Q: What does HSE06 give for the (101) surface of TiBi2 (space group I4/mcm, no. 140) (t_film = 4.5 Å)?
A: The calculated band gap is 0.0 eV.

Task: estimate the HSE12s result for the (001) surface of TiVSn (space group I4/mmm, no. 139) (t_film = 21.4 Å) (remark: doubtful: it includes the strain energy of another functional's geometry).
Answer: surface energy 1.0 J/m²

Q: What does r²SCAN give for the (110) surface of TiTaMn (space group I4mm, no. 107) (t_film = 10.7 Å)?
A: The density of states within about 0.2 eV of the Fermi level is 0.744 states/eV per atom.

Q: What does MVS give for the (110) surface of CrPd4 (space group I4/m, no. 87) (t_film = 8.6 Å) (remark: not the ground state)?
A: The net moment is 0.7 μB per atom.

Q: What does optB86b-vdW give for O substituting for N (site 1 of 7) in Ta3Nb4N7 (space group Amm2) (7.14% O)?
A: The density of states within about 0.4 eV of the Fermi level is 0.143 states/eV per atom.

Q: What does HSE06 give for Er2Si2O7 (space group C2/m)?
A: The calculated band gap is 6.3 eV.

Task: estimate the PBEsol result for an Al_Ga center in PdNiGa (space group P4/nmm, no. 129) (1 out of 8).
Answer: substitution energy -0.4 eV

Task: estimate the HSE06 result for a neutral V_Pd center in PdCu6 (space group R-3m, no. 166) (supercell size: 28 atoms).
Answer: density of states within about 0.4 eV of the Fermi level 0.221 states/eV per atom

Q: What does r²SCAN give for ordered MnGaAl0.5In0.5 (space group Amm2, no. 38)?
A: The net moment is 0.8 μB per atom.

Task: estimate the LC-ωPBE result for a Se_Br center (4-fold site) in RbBr2Cl (space group P-1, no. 2) (1 out of 12) (remark: doubtful).
Answer: calculated widest gap near the Fermi level 7.335 eV

Task: estimate the r²SCAN result for a neutral Al_Ga center (site 3 of 4) in ordered Ga0.5Al0.5P (space group P3m1, no. 156) (48-atom supercell, elemental reference states).
Answer: defect formation energy -0.4 eV

Task: estimate the r²SCAN result for Cu substituting for Zn in Sc2RuZn4 (space group P4/nmm) (1 in 16).
Answer: lattice constant a 6.733 Å, lattice constant c 4.915 Å, mean distance from the doped site to its 11 nearest neighbours 2.750 Å and change in volume per atom -0.463 %